{"compound": "3-layer WS2 with AbA BcB AbA stacking", "system": "anions in capital letters, lowest plane first, gate-doped equally from both sides, carrier distribution at 300 K, atoms not allowed to move", "method": "DFT-LDA", "remark": "not checked against measurements", "fraction of free carriers localised on layer 1 from the bottom at an electron concentration of 1×10¹³ cm⁻²": 0.32, "fraction of free carriers localised on layer 2 from the bottom at an electron concentration of 1×10¹³ cm⁻²": 0.36, "fraction of free carriers localised on layer 3 from the bottom at an electron concentration of 1×10¹³ cm⁻²": 0.32, "fraction of free carriers localised on layer 1 from the bottom at an electron concentration of 3×10¹³ cm⁻²": 0.34, "fraction of free carriers localised on layer 2 from the bottom at an electron concentration of 3×10¹³ cm⁻²": 0.33, "fraction of free carriers localised on layer 3 from the bottom at an electron concentration of 3×10¹³ cm⁻²": 0.34}